DFT results

Within r2SCAN, an O atom (neighbours Zn at 1.92 Å (which has 4 O), In at 2.05 Å (5 O), In at 2.13 Å (6 O); 3.24 Å from the defect) at an O vacancy holding one H (charge 0; as H on metal; the missing O was bonded to 1 In, 1 Ga and 2 Zn; nearest metals Ga at 2.0 Å, In at 2.1 Å, Zn at 2.1 Å, Ga at 2.9 Å and Zn at 3.3 Å) in a-InGaZnO4 obtained at a quenching rate of 3 K ps⁻¹ (remark: a learned potential made the glass; this form is never the stable one in HSE06) is found to have a net s spin on the atom (in its PAW sphere) of 0.004 electrons and a net p spin on the atom (in its PAW sphere) of 0.082 electrons.